{"compound": "BeZnTe2", "space_group": "Pmn21", "system": "-2.4% uniaxial strain along [001]", "method": "r2SCAN meta-GGA", "d_max from Be to its first coordination shell [angstrom]": 2.489, "average transverse strain [%]": 0.793}